Computed values

[r²SCAN] PmPd₆Zn [Fm3̄m, no. 225]: formation enthalpy = -0.53 eV atom⁻¹
[r2SCAN+U] Pb₃W₂Tc₂O₁₃ [Fmm2, no. 42]: highest magnetic moment on any atom = 1.36 Bohr magnetons, magnetization = 0.00 T, absolute value of the spin polarization at EF = 0.0 %, min(E_non-FM) − EFM = -333 meV per magnetic atom
[PBE] Cs₂TlI₃ [Cmc2₁, no. 36]: density ρ = 3.42 g/cc, energy relative to competing phases = 44 meV/atom, cohesive energy (E_coh) = 2.46 eV atom⁻¹
[r²SCAN] Tb3Os [I-42m], no spin (remark: 4f levels left out): calculated electronic band gap = 0.00 eV
[r²SCAN] LuB₂C₂ [I4/mcm, no. 140]: formation enthalpy = -0.46 eV atom⁻¹
[HSE06] titanium nitride fluoride [Pmmn, no. 59]: calculated minimum direct band gap = 1.71 eV
[LDA] Lu₃FeOs₅ [R3̄m, no. 166]: formation enthalpy = -0.31 eV atom⁻¹
[r2SCAN+U+V (U and V by linear response)] Li₂MnFeO₄ [P2/m, no. 10]: r2SCAN+U+V max. site moment = 4.00 Bohr magnetons
[r2SCAN with spin-orbit coupling, self-consistent] NaMnCl3 [R-3]: self-consistent r2SCAN magnetocrystalline anisotropy constant K = -0.15 MJ/m³, E_MCA per magnetic atom (self-consistent r2SCAN+SOC) = -0.107 meV
[PBEsol+DMFT at 600 K, paramagnetic] KDy₂NiO₅ [C2/m, no. 12] (remark: 4f moments left out; 4f levels left out): largest instantaneous local magnetic moment along one axis from DMFT = 1.80 Bohr magnetons, largest persistent on-site moment along one axis in the paramagnetic DMFT solution = 1.7 Bohr magnetons, paramagnetic bandgap Eg calculated with DMFT = 0.6 eV
[r²SCAN] LiMn₂AgSb₂ [P4₂22, no. 93]: calculated minimum direct band gap = 0.71 eV
[r²SCAN] NaGaSn₂ [C222₁, no. 20]: net spin moment = 0.00 μB/atom